Simulation summary

1. PdNi4(110) (I4/m), slab thickness = 4.0 Å: HSE03 D(E) averaged from about 0.2 eV below to about 0.2 eV above EF 0.298 states/eV per atom, spin polarisation near the Fermi level -11.70 %, highest spin moment of any atom 1.030 Bohr magnetons